{"formula": "Mg5ZrAg6", "sg": "Immm", "xc": "r²SCAN", "states at the Fermi level per eV per atom of its element (Zr 4d)": 1.96, "states at the Fermi level per eV per atom of its element (Ag 4d)": 0.046}
{"formula": "ScZn12", "sg": "I4/mmm", "xc": "r²SCAN", "states at the Fermi level per eV per atom of its element (Sc 3d)": 0.64, "states at the Fermi level per eV per atom of its element (Zn 3d)": 0.005}
{"formula": "MnRhPt2", "sg": "#123", "xc": "r²SCAN", "states at the Fermi level per eV per atom of its element (Mn 3d)": 0.28, "states at the Fermi level per eV per atom of its element (Rh 4d)": 1.07, "states at the Fermi level per eV per atom of its element (Pt 5d)": 0.62}
{"formula": "MnCu2Au2", "sg": "#12", "xc": "r²SCAN", "states at the Fermi level per eV per atom of its element (Mn 3d)": 0.32, "states at the Fermi level per eV per atom of its element (Cu 3d)": 0.080, "states at the Fermi level per eV per atom of its element (Au 5d)": 0.064}
{"formula": "Mg2PdPt", "sg": "#65", "xc": "r²SCAN", "states at the Fermi level per eV per atom of its element (Pd 4d)": 0.092, "states at the Fermi level per eV per atom of its element (Pt 5d)": 0.095}
{"formula": "rutile tantalum dioxide", "xc": "r²SCAN", "states at the Fermi level per eV per atom of its element (Ta 5d)": 0.94, "states at the Fermi level per eV per atom of its element (O 2p)": 0.069}
{"formula": "Sr3Si4", "sg": "#71", "xc": "r²SCAN", "states at the Fermi level per eV per atom of its element (Sr 4d)": 0.63, "states at the Fermi level per eV per atom of its element (Si 3p)": 0.29}
{"formula": "ScRuAl", "sg": "Pnma", "xc": "r²SCAN", "states at the Fermi level per eV per atom of its element (Sc 3d)": 0.50, "states at the Fermi level per eV per atom of its element (Ru 4d)": 0.56, "states at the Fermi level per eV per atom of its element (Al 3p)": 0.44}
{"formula": "Li8Rh4O11", "sg": "P1", "xc": "r²SCAN", "states at the Fermi level per eV per atom of its element (Rh 4d)": 0.81, "states at the Fermi level per eV per atom of its element (O 2p)": 0.19}
{"formula": "ZrTaMnFe", "sg": "#216", "xc": "r²SCAN", "states at the Fermi level per eV per atom of its element (Zr 4d)": 0.16, "states at the Fermi level per eV per atom of its element (Ta 5d)": 0.24, "states at the Fermi level per eV per atom of its element (Mn 3d)": 0.35, "states at the Fermi level per eV per atom of its element (Fe 3d)": 0.45}
{"formula": "CuGa5", "sg": "Cmmm", "xc": "r²SCAN", "states at the Fermi level per eV per atom of its element (Cu 3d)": 0.11, "states at the Fermi level per eV per atom of its element (Ga 4s)": 0.11, "states at the Fermi level per eV per atom of its element (Ga 4p)": 0.29}
{"formula": "Ca8Ga2Al", "sg": "C2/m", "xc": "r²SCAN", "states at the Fermi level per eV per atom of its element (Ca 3d)": 0.25, "states at the Fermi level per eV per atom of its element (Ga 4s)": 0.004, "states at the Fermi level per eV per atom of its element (Ga 4p)": 0.13, "states at the Fermi level per eV per atom of its element (Al 3p)": 0.13}
{"formula": "Ca2MnPt3Ge4", "sg": "#115", "xc": "r²SCAN", "states at the Fermi level per eV per atom of its element (Ca 3d)": 0.28, "states at the Fermi level per eV per atom of its element (Mn 3d)": 0.50, "states at the Fermi level per eV per atom of its element (Pt 5d)": 0.31, "states at the Fermi level per eV per atom of its element (Ge 4s)": 0.058, "states at the Fermi level per eV per atom of its element (Ge 4p)": 0.40}
{"formula": "Zr5Fe2Bi", "sg": "#140", "xc": "r²SCAN", "states at the Fermi level per eV per atom of its element (Zr 4d)": 0.86, "states at the Fermi level per eV per atom of its element (Fe 3d)": 0.43, "states at the Fermi level per eV per atom of its element (Bi 6s)": 0.014, "states at the Fermi level per eV per atom of its element (Bi 6p)": 0.079}
{"formula": "Y4RuIn", "sg": "#216", "xc": "r²SCAN", "states at the Fermi level per eV per atom of its element (Y 4d)": 0.74, "states at the Fermi level per eV per atom of its element (Ru 4d)": 0.41, "states at the Fermi level per eV per atom of its element (In 5s)": 0.010, "states at the Fermi level per eV per atom of its element (In 5p)": 0.41}
{"formula": "HfIrGe", "sg": "#189", "xc": "r²SCAN", "states at the Fermi level per eV per atom of its element (Hf 5d)": 0.16, "states at the Fermi level per eV per atom of its element (Ir 5d)": 0.13, "states at the Fermi level per eV per atom of its element (Ge 4s)": 0.006, "states at the Fermi level per eV per atom of its element (Ge 4p)": 0.034}
{"formula": "CaRhSn", "sg": "#62", "xc": "r²SCAN", "states at the Fermi level per eV per atom of its element (Ca 3d)": 0.32, "states at the Fermi level per eV per atom of its element (Rh 4d)": 0.60, "states at the Fermi level per eV per atom of its element (Sn 5s)": 0.041, "states at the Fermi level per eV per atom of its element (Sn 5p)": 0.62}
{"formula": "Nb5B2As", "sg": "#140", "xc": "r²SCAN", "states at the Fermi level per eV per atom of its element (Nb 4d)": 0.35, "states at the Fermi level per eV per atom of its element (B 2p)": 0.052, "states at the Fermi level per eV per atom of its element (As 4s)": 0.006, "states at the Fermi level per eV per atom of its element (As 4p)": 0.024}
{"formula": "CuGa2SeS3", "sg": "P1", "xc": "r²SCAN", "states at the Fermi level per eV per atom of its element (Cu 3d)": 0.99, "states at the Fermi level per eV per atom of its element (Ga 4s)": 0.009, "states at the Fermi level per eV per atom of its element (Ga 4p)": 0.036, "states at the Fermi level per eV per atom of its element (Se 4p)": 0.81, "states at the Fermi level per eV per atom of its element (S 3p)": 0.47}
{"formula": "CaRh2Sn2", "sg": "#139", "xc": "r²SCAN", "states at the Fermi level per eV per atom of its element (Ca 3d)": 0.23, "states at the Fermi level per eV per atom of its element (Rh 4d)": 0.36, "states at the Fermi level per eV per atom of its element (Sn 5s)": 0.037, "states at the Fermi level per eV per atom of its element (Sn 5p)": 0.25}
{"formula": "Zr2RhPt5", "sg": "#55", "xc": "r²SCAN", "states at the Fermi level per eV per atom of its element (Zr 4d)": 0.094, "states at the Fermi level per eV per atom of its element (Rh 4d)": 0.81, "states at the Fermi level per eV per atom of its element (Pt 5d)": 0.41}
{"formula": "Hf2FeRh", "sg": "#123", "xc": "r²SCAN", "states at the Fermi level per eV per atom of its element (Hf 5d)": 0.42, "states at the Fermi level per eV per atom of its element (Fe 3d)": 0.39, "states at the Fermi level per eV per atom of its element (Rh 4d)": 0.49}
{"formula": "YMg2AgAu4", "sg": "#166", "xc": "r²SCAN", "states at the Fermi level per eV per atom of its element (Y 4d)": 0.82, "states at the Fermi level per eV per atom of its element (Ag 4d)": 0.043, "states at the Fermi level per eV per atom of its element (Au 5d)": 0.059}
{"formula": "WMoCo", "sg": "#70", "xc": "r²SCAN", "states at the Fermi level per eV per atom of its element (W 5d)": 0.56, "states at the Fermi level per eV per atom of its element (Mo 4d)": 0.68, "states at the Fermi level per eV per atom of its element (Co 3d)": 0.64}